First-principles data

Within PBE+U, FeTeO3F (space group P2_1/c, No. 14) is found to have a max. atomic spin moment m_s of 4.330 μ_B.

Within DFT (PBE), rhombohedral perovskite KNbO3 (starting from the R3c structure) is found to have a volumetric mass density of 4.459 g/cm³, a mean nearest-neighbour distance of 2.071 Å, an a-axis length of 5.735 Å, a c lattice constant of 7.061 Å and a shortest interatomic distance involving Nb of 1.893 Å. Measurements on KNbO3 (Amm2) find a density of 4.59 g/cm³ (298 K).